First-principles data

With PET-OMAD-S (machine-learned potential), we obtain for a neutral N-on-P antisite defect (site 2 of 4) in Ga6AlN3P4 [R3m] (56-atom cell, μi = μi(pure element)) a defect formation energy of -0.27 eV.
Calculations on a neutral vacancy on the Rh sublattice in ZrRhAl5 [P4/mmm] (cell size N_atoms = 28) with OFR2 yield a near-Fermi-level density of states (DOS, window half-width ≈ 0.4 eV) of 0.337 states/eV per atom.
With BEEF-vdW, we obtain for a slab model of the (010) surface of LiFePb2O6 (≈8-Å-thick layer with the outermost Pb substituted by Zr, indices in the ordered crystal's lattice basis) a magnetization M of 0.26 Bohr magnetons per atom.
Calculations on Si-site As (site 1 of 4) in Ge3Si [P3m1] (on 1 of 12 sublattice sites) with DFT-LDA (remark: doubtful) yield a M_tot per cell of 0.245 Bohr magnetons and a highest spin moment of any atom of 0.044 Bohr magnetons.